Q: What does r2SCAN give for CsCr2P2 in I4/mmm, No. 139?
A: The volume is 23.8 Å³/atom.

Q: What does MACE-MPA-0 (machine-learned potential) give for Hf2ZrMoN4 in P4mm, No. 99 (at 6 GPa)?
A: The volume is 11.3 Å³/atom.

Task: estimate the PBE+D3(BJ) result for NbWS2Se2 in P-6m2 (-1.5% uniaxial strain along [0001]).
Answer: volume 18.9 Å³/atom

Task: estimate the rev-vdW-DF2 result for Hf3S4Se2 in P-3m1 (+2% biaxial strain in the (0001) plane).
Answer: volume 23.6 Å³/atom